First-principles data

Q: What does HSE06 hybrid DFT give for an O vacancy near the interface of SiO2 on Si(001) (model 2) (5.2 Å into the amorphous SiO2 from interface 1, at a site bonded to 2 Si) (remark: one site in one model)?
A: The total spin magnetic moment (q = +2) is 0.00 μB and the shortest Si–Si internuclear distance across the vacancy with defect charge q = +2 is 5.67 Å.

Task: estimate the HSE06 hybrid DFT result for V_N defect in the interface region of Si₄O₅N₂ on Si(001) (at a depth of 0.1 Å in amorphous Si₄O₅N₂ from interface 2, 3-fold coordinated by Si) (remark: one site in one model; the defect moves or rebonds away from this site).
Answer: total spin magnetic moment (q = +1) 0.00 μB and shortest Si–Si internuclear distance across the vacancy with defect charge q = +1 3.08 Å

Q: What does HSE06 hybrid DFT give for a Si vacancy near the interface of pseudomorphic Si₀.₇₅Ge₀.₂₅ on Si(001) (4.8 Å into the Si from interface 1, Si coordination 4) (remark: one site in one model)?
A: The total spin magnetic moment (q = +2) is 0.00 μB and the shortest Si–Si internuclear distance across the vacancy with defect charge q = +2 is 3.86 Å.

Q: What does HSE06 hybrid DFT give for V_O defect in the interface region of a-HfO₂ on a-InGaZn₄O₇ (d = 2.0 Å from interface 2 into a-InGaZn₄O₇, first shell 1 Ga / 1 In / 2 Zn) (remark: one site in one model)?
A: The total spin magnetic moment (q = 0) is 0.00 μB and the shortest distance between neighboring atoms across the vacancy, Ga-Zn, charge state 0 is 2.40 Å.